Computed values

## gas-phase reaction Pb(NEt2)2 → Pb(NHEt)(NEt2) + C2H4
ωB97M-V//PBE0-D3(BJ) results
remark: not checked against measurements
activation enthalpy at 298 K (one step): 238.7 kJ/mol
Gibbs energy of activation at 298 K and 1 bar (one step): 241 kJ/mol
Gibbs energy of activation at 500 K and 1 bar (one step): 241 kJ/mol
Gibbs energy of activation at 700 K and 1 bar (one step): 241 kJ/mol

## gas-phase reaction SiH(CH3)3 → Si(CH3)2 + CH4
CCSD(T)//PBE0-D3(BJ) results
remark: the same calculation in ωB97M-V missed its lab check on main-group barriers
activation enthalpy at 298 K (one step): 314.8 kJ/mol

## the gas-phase abstraction PtCl2(CO)2 + SiCl3 → PtCl(CO)2 + SiCl4
PW6B95-D3(BJ)//ωB97X-D3(BJ) results
remark: the same calculation in ωB97M-V missed its lab check on activation energies; strong spin-orbit coupling is left out
activation enthalpy at 298 K (from separated reactants, doublet path): -46.9 kJ/mol

## gas-phase reaction AlH2(OiPr) → AlH3 + Me2CO
ωB97M-V//PBE0-D3(BJ) results
remark: not checked against measurements; the saddle lies below the separated products
activation enthalpy at 298 K (one step): 126.3 kJ/mol
Gibbs energy of activation at 298 K and 1 bar (one step): 128 kJ/mol
Gibbs energy of activation at 500 K and 1 bar (one step): 128 kJ/mol
Gibbs energy of activation at 700 K and 1 bar (one step): 129 kJ/mol